{"compound": "anti-La2O3-type Mg3N2", "system": "-1.5% biaxial strain in the (11-20) plane", "method": "DFT-HSE06", "strain perpendicular to the (11-20) plane [%]": 1.070}
{"compound": "NbHfCGe", "space_group": "P-3m1, trigonal", "system": "-2.4% biaxial strain in the (11-20) plane", "method": "DFT-r2SCAN", "strain perpendicular to the (11-20) plane [%]": 2.250}
{"compound": "TiRbBr3", "space_group": "P63/mmc, hexagonal", "system": "-0.8% biaxial strain in the (11-20) plane", "method": "DFT-PBEsol", "strain perpendicular to the (11-20) plane [%]": 0.638}
{"compound": "Cd2BaP2", "space_group": "P-3m1, trigonal", "system": "-1.5% biaxial strain in the (11-20) plane", "method": "DFT-r2SCAN", "strain perpendicular to the (11-20) plane [%]": 0.906}
{"compound": "wurtzite ZnS", "space_group": "P63mc, hexagonal", "system": "-3% biaxial strain in the (11-20) plane", "method": "DFT-PBEsol", "strain perpendicular to the (11-20) plane [%]": 2.871}
{"compound": "NbTe", "space_group": "P63/mmc, hexagonal", "system": "-1% biaxial strain in the (11-20) plane", "method": "DFT-r2SCAN", "strain perpendicular to the (11-20) plane [%]": 0.913}
{"compound": "tetradymite-type Sb2SeTe2", "system": "-1% biaxial strain in the (11-20) plane", "method": "r2SCAN+D3(BJ)", "strain perpendicular to the (11-20) plane [%]": 0.483}
{"compound": "hexagonal Gd2O3", "system": "+1.6% biaxial strain in the (11-20) plane", "method": "DFT-PBEsol", "strain perpendicular to the (11-20) plane [%]": -1.546}
{"compound": "MgHg3S4", "space_group": "R3m", "system": "+3% biaxial strain in the (11-20) plane", "method": "DFT-r2SCAN", "strain perpendicular to the (11-20) plane [%]": -2.954}
{"compound": "WV3Ta2", "space_group": "R-3m, rhombohedral", "system": "-1% biaxial strain in the (11-20) plane", "method": "DFT-r2SCAN", "strain perpendicular to the (11-20) plane [%]": 0.982}
{"compound": "wurtzite GaAs", "system": "-1.5% biaxial strain in the (11-20) plane", "method": "DFT-HSE06", "strain perpendicular to the (11-20) plane [%]": 0.948}
{"compound": "PdAu", "space_group": "R-3m", "system": "+3% biaxial strain in the (11-20) plane", "method": "DFT-r2SCAN", "strain perpendicular to the (11-20) plane [%]": -2.753}
{"compound": "SrHOCl", "space_group": "P63mc, hexagonal", "system": "+0.75% biaxial strain in the (11-20) plane", "method": "DFT-HSE06", "strain perpendicular to the (11-20) plane [%]": -0.557}
{"compound": "NiAs-type BaO", "space_group": "P63/mmc", "system": "-0.8% biaxial strain in the (11-20) plane", "method": "DFT-HSE06", "strain perpendicular to the (11-20) plane [%]": 0.701}
{"compound": "NiFe2", "space_group": "P-3m1, trigonal", "system": "-3% biaxial strain in the (11-20) plane", "method": "DFT-PBEsol", "strain perpendicular to the (11-20) plane [%]": 1.719}
{"compound": "CdPb3S2Se2", "space_group": "R3m, rhombohedral", "system": "-1.5% biaxial strain in the (11-20) plane", "method": "DFT-HSE06", "strain perpendicular to the (11-20) plane [%]": 1.690}
{"compound": "EuGe2-type BaSi2", "system": "+0.75% biaxial strain in the (11-20) plane", "method": "DFT-r2SCAN", "strain perpendicular to the (11-20) plane [%]": -0.362}
{"compound": "Pb5MgSe3Te3", "space_group": "P3m1", "system": "-4.5% biaxial strain in the (11-20) plane", "method": "DFT-HSE06", "strain perpendicular to the (11-20) plane [%]": 4.396}
{"compound": "MoSiGe", "space_group": "P3212", "system": "-0.75% biaxial strain in the (11-20) plane", "method": "DFT-r2SCAN", "strain perpendicular to the (11-20) plane [%]": 0.395}
{"compound": "Sc2SbSe", "space_group": "R-3m, rhombohedral", "system": "-2.4% biaxial strain in the (11-20) plane", "method": "DFT-r2SCAN", "strain perpendicular to the (11-20) plane [%]": 1.796}
{"compound": "FeCoSi", "space_group": "P3m1", "system": "+1% biaxial strain in the (11-20) plane", "method": "DFT-PBEsol", "strain perpendicular to the (11-20) plane [%]": -0.764}
{"compound": "MoRaF6", "space_group": "R-3m, rhombohedral", "system": "+2% biaxial strain in the (11-20) plane", "method": "DFT-r2SCAN", "strain perpendicular to the (11-20) plane [%]": -1.433}
{"compound": "8H-SiC", "space_group": "P63mc", "system": "-1.6% biaxial strain in the (11-20) plane", "method": "DFT-HSE06", "strain perpendicular to the (11-20) plane [%]": 0.591}
{"compound": "AuNi2InSn4", "space_group": "P-3m1", "system": "+1% biaxial strain in the (11-20) plane", "method": "DFT-r2SCAN", "strain perpendicular to the (11-20) plane [%]": -0.880}